Simulation summary

crystal	symmetry	system	method	volume [Å³ per atom]
MgBa2TeO6	Fm-3m	-	DFT (PBE)	13.8
Pb₂HfTiS₆	Pmm2, No. 25	P = 2 GPa	CHGNet 0.3.0 (machine-learned potential)	23.8
PtCoB₂	I4̄m2, No. 119	(001) plane strained biaxially by +1.5%	RPBE	9.7
Ru₂Ni₂GeSi	P6̄m2, No. 187	-	PET-OMat-S (machine-learned potential)	12.6
Pd₃AgCu₂Sn₂	Pm, No. 6	-	MACE-MPA-0 (machine-learned potential)	16.3
Fe₂Co₂Pd₃Ni	P2/m, No. 10	(001) plane strained biaxially by -1.6%	EAM (force field)	12.5
ZrWMo2N4	P2/m	at 3 GPa	AM05	10.2
Fe₂PtNi₅	Pmmm, No. 47	(001) plane strained biaxially by -2%	DFT (PBE)	11.6